First-principles data

Task: estimate the HSE06 result for ordered NbSn$_{1.5}$Ge$_{0.5}$ (Fdd2, orthorhombic) (+2.4% uniaxial strain along [001]).
Answer: DOS near E$_{F}$ (about ±0.4 eV) 0.419 states/eV per atom

Task: estimate the PBEsol result for Ti$_{8}$LiPdZn$_{2}$ (I4/mmm, tetragonal).
Answer: DOS near E$_{F}$ (about ±0.4 eV) 0.895 states/eV per atom, modulus of rigidity (Hill average) 46.07 GPa, Hill-averaged Young's modulus 122.2 GPa, elastic constant C$_{11}$ 166.8 GPa, elastic constant C$_{12}$ 77.74 GPa and elastic constant C$_{13}$ 107.0 GPa

Task: estimate the GFN1-xTB (tight binding) result for NbS$_{2}$ (P6$_{3}$/mmc, hexagonal) (-3% uniaxial strain along [11-20]) (remark: doubtful: it relaxed to a cell whose proportions differ from the given one's by over 8%).
Answer: DOS near E$_{F}$ (about ±0.4 eV) 0.900 states/eV per atom, energy relative to the unstrained structure 3.782 meV atom⁻¹ and uniaxial stress σ (positive in tension) -3.063 GPa

Q: What does r2SCAN give for FePt4PdAs (P4/mmm)?
A: The DOS near E$_{F}$ (about ±0.4 eV) is 0.398 states/eV per atom and the largest on-site spin moment is 3.609 Bohr magnetons.